First-principles data

Compound & Space group & Case & Method & Result \\
\hline
AlGa3P4 & I212121 & - & HSE06 & calculated largest eigenvalue gap in the neighborhood of the Fermi level 2.267 eV; calculated energy of the lowest unoccupied state relative to the highest occupied state 2.267 eV \\
Ni3Mg5O8 & R-3m & - & DD-PBE0 & calculated largest eigenvalue gap in the neighborhood of the Fermi level 4.868 eV; calculated energy of the lowest unoccupied state relative to the highest occupied state 4.868 eV; largest single-site spin moment (m_max) 1.676 μB \\
In4GaP3Sb2 & I-4m2 & neutral Sb vacancy, 30-atom cell & SOGGA & calculated largest eigenvalue gap in the neighborhood of the Fermi level 0.320 eV; calculated energy of the lowest unoccupied state relative to the highest occupied state 0.000 eV \\
GaBaBO3F2 & P63/m & Cd_Ga defect, 1 in every 6 substituted & DD-RSH-CAM & calculated largest eigenvalue gap in the neighborhood of the Fermi level 6.559 eV; calculated energy of the lowest unoccupied state relative to the highest occupied state 0.000 eV; net spin magnetisation per cell 1 μB; largest single-site spin moment (m_max) 0.266 μB \\